Simulation summary

* CuInSe<sub>4</sub>Zn<sub>2</sub> (Fmm2): r²SCAN cell volume per atom 24 Å^3/atom
* HfN<sub>3</sub>Ti<sub>2</sub> (I4/mmm): GGA-PBEsol N(E) within ~0.4 eV of E<sub>F</sub> 0.379 states/eV per atom